Computed values

AgPS (100) (Pnma) (S-terminated, with Ag beneath, from the bulk band edges) was studied in DFT-HSE06, where its electron affinity χ equals 4.1 eV.

spinel ZnAl2Se4 (100) (terminated by half a layer of Zn, with 2 Se beneath, from the bulk band edges) was studied in DFT-r2SCAN, where its electron affinity χ equals 4.0 eV.

Within DFT-r2SCAN, Eu2GeB2O8 (100) (Pbcn) (O-terminated, with B beneath, from the bulk band edges) is found to have an electron affinity χ of 6.4 eV.

Ba2CaTe3 (10-10) (P-3m1) (BaTe-terminated, with CaTe beneath, from the bulk band edges) was studied in DFT-HSE06, where its electron affinity χ equals 3.1 eV.

The (011) surface plane of hübnerite (MnWO4) (O-terminated, with Mn beneath, from the bulk band edges) was studied in DFT-HSE06, where its electron affinity χ equals 2.7 eV.

Within DFT-r2SCAN, the (10-10) surface of Mg2SiO4 (P-3m1) (ending in O over 2 Mg, from the bulk band edges) is found to have an electron affinity χ of 0.4 eV.

The (110) surface of SeO2 (P42/mbc) (ending in half a plane of O over half a plane of Se, half a plane of O, half a plane of Se, 2 O, half a plane of O and Se, from the bulk band edges) was studied in r2SCAN+rVV10, where its electron affinity χ equals 4.5 eV.

Within r2SCAN+rVV10, the (102) surface of Ba3BPS7 (Pnma) (ending in 2 S over Ba2S2, from the bulk band edges) is found to have an electron affinity χ of 2.5 eV.

delafossite LuAgO2 (0001) (terminated by half a layer of Ag, with O beneath, from the bulk band edges) was studied in DFT-HSE06, where its electron affinity χ equals 1.1 eV.

The (110) surface of Hg2SnSiP4 (I-4) (ending in P over HgSn, from the bulk band edges) was studied in DFT-HSE06, where its electron affinity χ equals 4.2 eV.

Within DFT-r2SCAN, MgAl2SiN4 (101) (I-42m) (terminated by half a layer of Mg, with N beneath, from the bulk band edges) is found to have an electron affinity χ of 1.9 eV.

Na2TeO3 (011) (P21/c) (O-terminated, with Te beneath, from the bulk band edges) was studied in DFT-r2SCAN, where its electron affinity χ equals 1.7 eV.

rhombohedral Al4C3 (0001) (Al-terminated, with C beneath, from the bulk band edges) was studied in DFT-HSE06, where its electron affinity χ equals 2.3 eV.

Within DFT-HSE06, HgCd2O3 (10-11) (R-3m) (terminated by half a layer of O, with Cd beneath, from the bulk band edges) is found to have an electron affinity χ of 5.0 eV.

Within r2SCAN+rVV10, AgInSeS (110) (Cc) (Ag-terminated, with Se beneath, from the bulk band edges) is found to have an electron affinity χ of 4.9 eV.

CaNiP2O7 (100) (P-1) (O-terminated, with O beneath, from the bulk band edges) was studied in r2SCAN+U, where its electron affinity χ equals 4.0 eV.